Calculations on Mo2 on θ-TaN(0001) terminated by a full NH layer in place of the next N (lowest in energy among the flat-lying isomers) with DFT-PBEsol (remark: an idealized termination) yield a shortest Mo-Mo distance within the cluster of 2.36 Å, a shortest distance to a surface N atom of 1.97 Å, a net Bader charge on the cluster of 1.44 e, a net Hirshfeld spin moment on the cluster of 1.0 μB and an adhesion energy against the free cluster frozen in this shape (positive if bound) of 4.69 eV.
With r2SCAN+rVV10, we obtain for a 3-atom Mo cluster on graphene (lowest heaped or upright form) (remark: the program warned about an electronic state) a shortest Mo-Mo distance within the cluster of 2.15 Å, a shortest distance to a surface C atom of 2.29 Å, a net Bader charge on the cluster of 0.93 e, a net Hirshfeld spin moment on the cluster of 0.6 μB and an adhesion energy against the free cluster frozen in this shape (positive if bound) of 2.00 eV.
Calculations on a 3-atom Mo cluster on α-cristobalite SiO2(101) with 2.4 OSiMe3 and 2.4 OH per nm² (lowest flat-lying form) with r2SCAN+rVV10 (remark: may include a change of the surface itself; an atom lies within the surface; the flat form isn't level) yield a shortest Mo-Mo distance within the cluster of 2.10 Å, a shortest distance to a surface H atom of 2.09 Å, a net Bader charge on the cluster of 0.27 e, a net Hirshfeld spin moment on the cluster of 1.8 μB and an adhesion energy against the free cluster frozen in this shape (positive if bound) of 1.08 eV.
With DFT-PBEsol, we obtain for a supported Mo_5 cluster on bare TiN(111), Ti-terminated (lowest-energy 3D or upright configuration) (remark: includes a change of the slab's own moment; the slab's magnetism may be an artefact) a shortest Mo-Mo distance within the cluster of 2.23 Å, a shortest distance to a surface Ti atom of 2.41 Å, a net Bader charge on the cluster of -1.97 e, a net Hirshfeld spin moment on the cluster of 0.0 μB and an adhesion energy against the free cluster frozen in this shape (positive if bound) of 14.55 eV.
Calculations on Mo2 cluster adsorbed on clean AlN(10-10) (lowest-energy 3D or upright configuration) with r2SCAN+rVV10 yield a shortest Mo-Mo distance within the cluster of 2.05 Å, a shortest distance to a surface N atom of 2.34 Å, a net Bader charge on the cluster of 0.31 e, a net Hirshfeld spin moment on the cluster of 0.8 μB and an adhesion energy against the free cluster frozen in this shape (positive if bound) of 2.30 eV.
Calculations on a supported Mo_6 cluster on bare WC(0001), W-terminated (lowest in energy among the flat-lying isomers) with r2SCAN+rVV10 yield a shortest Mo-Mo distance within the cluster of 2.34 Å, a shortest distance to a surface W atom of 2.49 Å, a net Bader charge on the cluster of -0.62 e, a net Hirshfeld spin moment on the cluster of 0.0 μB and an adhesion energy against the free cluster frozen in this shape (positive if bound) of 18.95 eV.
With DFT-PBEsol, we obtain for Mo4 cluster adsorbed on clean RuO$_2$(110) (lowest in energy among the flat-lying isomers) (remark: the slab's magnetism may be an artefact; the flat form isn't level) a shortest Mo-Mo distance within the cluster of 2.36 Å, a shortest distance to a surface O atom of 1.82 Å, a net Bader charge on the cluster of 4.08 e, a net Hirshfeld spin moment on the cluster of 0.0 μB and an adhesion energy against the free cluster frozen in this shape (positive if bound) of 17.87 eV.
Calculations on cluster of 5 Mo atoms on Mo(110) (lowest-energy 3D or upright configuration) with r2SCAN+rVV10 yield a shortest Mo-Mo distance within the cluster of 2.33 Å, a shortest distance to a surface Mo atom of 2.41 Å, a net Bader charge on the cluster of -0.18 e, a net Hirshfeld spin moment on the cluster of 0.0 μB and an adhesion energy against the free cluster frozen in this shape (positive if bound) of 16.83 eV.
Calculations on 6-atom Mo nucleus on a Co(0001) substrate (lowest in energy among the flat-lying isomers) with RPBE yield a shortest Mo-Mo distance within the cluster of 2.25 Å, a shortest distance to a surface Co atom of 2.48 Å, a net Bader charge on the cluster of 0.86 e, a net Hirshfeld spin moment on the cluster of 0.5 μB and an adhesion energy against the free cluster frozen in this shape (positive if bound) of 11.84 eV.
Calculations on 4-atom Mo nucleus on an Ir(111) substrate (lowest-energy 3D or upright configuration) with r2SCAN+rVV10 yield a shortest Mo-Mo distance within the cluster of 2.41 Å, a shortest distance to a surface Ir atom of 2.48 Å, a net Bader charge on the cluster of 1.96 e, a net Hirshfeld spin moment on the cluster of 0.0 μB and an adhesion energy against the free cluster frozen in this shape (positive if bound) of 13.25 eV.
With r2SCAN+rVV10, we obtain for a 4-atom Mo cluster on monolayer 1T-PtSe2 (lowest heaped or upright form) (remark: the heaped form may be barely stable, or a saddle) a shortest Mo-Mo distance within the cluster of 2.38 Å, a shortest distance to a surface Se atom of 2.44 Å, a net Bader charge on the cluster of 1.67 e, a net Hirshfeld spin moment on the cluster of 3.9 μB and an adhesion energy against the free cluster frozen in this shape (positive if bound) of 6.77 eV.
Calculations on Mo4 cluster adsorbed on monolayer WSe$_2$ (lowest in energy among the flat-lying isomers) with r2SCAN+rVV10 yield a shortest Mo-Mo distance within the cluster of 2.26 Å, a shortest distance to a surface Se atom of 2.58 Å, a net Bader charge on the cluster of 0.75 e, a net Hirshfeld spin moment on the cluster of 0.0 μB and an adhesion energy against the free cluster frozen in this shape (positive if bound) of 2.54 eV.
Calculations on Mo3 cluster adsorbed on monolayer WS$_2$ (lowest-energy 3D or upright configuration) with r2SCAN+rVV10 yield a shortest Mo-Mo distance within the cluster of 2.07 Å, a shortest distance to a surface S atom of 2.36 Å, a net Bader charge on the cluster of 0.84 e, a net Hirshfeld spin moment on the cluster of 1.2 μB and an adhesion energy against the free cluster frozen in this shape (positive if bound) of 2.86 eV.
With r2SCAN+rVV10, we obtain for a 3-atom Mo cluster on bare C54-TiSi2(001) (lowest flat-lying form) (remark: the thin slab distorts; the surface is metastable, as it has a lower form) a shortest Mo-Mo distance within the cluster of 2.50 Å, a shortest distance to a surface Si atom of 2.49 Å, a net Bader charge on the cluster of -0.24 e, a net Hirshfeld spin moment on the cluster of 0.1 μB and an adhesion energy against the free cluster frozen in this shape (positive if bound) of 10.09 eV.
With r2SCAN+rVV10, we obtain for a 2-atom Mo cluster on bare bixbyite In2O3(111) (lowest-energy structure found, surface reactions included) (remark: it reacts with the surface, and a lower structure may well be missing) a shortest Mo-Mo distance within the cluster of 2.94 Å, a shortest distance to a surface O atom of 1.69 Å, a net Bader charge on the cluster of 3.05 e, a net Hirshfeld spin moment on the cluster of 1.0 μB and an adhesion energy against the free cluster frozen in this shape (positive if bound) of 7.95 eV.
Calculations on a 3-atom Mo cluster on a free monolayer of MoS2, with one top S in 16 missing (lowest heaped or upright form) with r2SCAN+rVV10 yield a shortest Mo-Mo distance within the cluster of 2.08 Å, a shortest distance to a surface S atom of 2.47 Å, a net Bader charge on the cluster of 1.04 e, a net Hirshfeld spin moment on the cluster of 0.1 μB and an adhesion energy against the free cluster frozen in this shape (positive if bound) of 5.65 eV.